[HSE06] a Si vacancy with 4 N in place of 4 C beside it near the interface of SiO2 on the polar faces of 4H-SiC, 3.2 Å into the 4H-SiC from interface 1, the Si face, (0001), of 4H-SiC against SiO2 (remark: one site in one model): M_tot (spin) for charge state 0 = 0.00 Bohr magnetons
[HSE06] O vacancy plus H close to the interface between monoclinic-phase HfO2(001) and amorphous SiO2, distance to interface 1 = 5.9 Å, in m-HfO2 (remark: one site in one model): M_tot (spin) for charge state +1 = 0.00 Bohr magnetons, distance from the H atom to its nearest bonded neighbor, Hf, in the +1 charge state = 2.083 Å, q_IAO(H), charge state +1 = -0.34 e